Calculated properties

Calculations on monolayer In<sub>2</sub>Te<sub>3</sub> in the α-In<sub>2</sub>Se<sub>3</sub> structure (fixed-cell uniform switching, beginning with the fourfold-coordinated metal underneath and the sixfold-coordinated one on top, s the path length in the coordinates of every atom) with r2SCAN+rVV10 (remark: not checked against measurements) yield a vacuum-to-vacuum electrostatic potential step (top minus bottom, s = 0.29 Å) of -1.01 V, a vacuum-to-vacuum electrostatic potential step (top minus bottom, s = 0.59 Å) of -0.97 V, a vacuum-to-vacuum electrostatic potential step (top minus bottom, s = 0.88 Å) of -0.93 V, a vacuum-to-vacuum electrostatic potential step (top minus bottom, s = 1.19 Å) of -0.86 V, a vacuum-to-vacuum electrostatic potential step (top minus bottom, s = 1.49 Å) of -0.76 V and a vacuum-to-vacuum electrostatic potential step (top minus bottom, s = 1.8 Å) of -0.64 V.